C6H5N3 (P2_1/m, No. 11); r2SCAN+SOC; SOC-induced valence-band spin splitting 0.00 meV; k-linear spin-splitting coefficient of the valence band 0.00 eV Å; conduction-band spin splitting 0.00 meV; conduction-band spin-splitting coefficient α 0.00 eV Å
CoAl3 (C2/m, No. 12); r2SCAN; Co 3d contribution to N(EF) in states per eV per Co atom 0.42; Al 3p contribution to N(EF) in states per eV per Al atom 0.14
ScCu2As2 (P-3m1, No. 164); r2SCAN; L* 65; a* value 8; CIELAB yellow-blue coordinate b* -6; C* (CIELAB color) 10
Na2LiZnBr5 (Cmc2_1, No. 36); r2SCAN+rVV10; mean atomic volume 25.2 Å3/atom
Ag6InGa (R-3, No. 148); r2SCAN; minimum silver–gallium bond distance d_min 2.74 angstrom; minimum silver–indium bond distance d_min 2.85 angstrom
Co6Ga5 (C2/m, No. 12); r2SCAN; occupation n_3d per Co atom 7.8; barycentre of the filled part of the Co 3d band referenced to the Fermi energy -2.43 eV; occupation n_4s per Ga atom 1.2; barycentre of the filled part of the Ga 4s band referenced to the Fermi energy -7.09 eV; occupation n_4p per Ga atom 2.4; barycentre of the filled part of the Ga 4p band referenced to the Fermi energy -4.12 eV
MgFe2Mo2O8Cl2 (C2/m, No. 12); r2SCAN+U; mean atomic volume 16.7 Å3/atom
Fe3Cr2Sb(PO4)6 (P1, No. 1); r2SCAN+U; elastic constant C44 56.7 GPa; elastic constant C55 54.1 GPa; elastic constant C66 53.4 GPa; elastic constant C14 -5.0 GPa; elastic constant C15 -8.3 GPa; elastic constant C16 -2.5 GPa